| crystal | space group | case | method | remark | result |
|---|---|---|---|---|---|
| diamond cubic Si | - | substitutional B dopant complexed with a substitutional In dopant (B_Si–In_Si), trigonal C_3v center, charge q = 0 | r2SCAN meta-GGA | the structure may be metastable in r2SCAN; the ground state's spin is unsure | mean distance from B to 3 Si neighbours (for the defect's B, 64-site cell, one k-point) 2.040 Å; net spin moment 0 μB |
| 4H-SiC | P63mc | B replacing C complexed with Cl replacing C (B_C–Cl_C), 4H polytype, charge state +2, point group Cs | HSE06 at r2SCAN's lattice | - | mean distance from B to 3 Si neighbours (for the defect's B) 1.891 Å |